First-principles data

DFT-HSE06 predicts that Cd on the Pd site in tetragonal La2CoPdC (P4/mmm, No. 123) (substituted fraction x = 1/6) has a density of states N(E) averaged over approximately EF ± 0.4 eV of 0.408 states/eV per atom.
DFT-r2SCAN predicts that a (0 0 1) slab of monoclinic Pt5PdCu6 (P2/m, No. 10) (13.0 Å slab) has a density of states N(E) averaged over approximately EF ± 0.2 eV of 0.822 states/eV per atom.
BEEF-vdW predicts that As substituting for Sn in Pd6SnBi2 (Cm) (1 in 4) has a density of states N(E) averaged over approximately EF ± 0.4 eV of 0.379 states/eV per atom.
DFT-HSE06 predicts that a sheet of HgTeSe2 has a unit-cell parameter a of 3.991 Å, a b lattice parameter of 6.739 Å and a z_max − z_min of the atomic positions of 2.898 Å.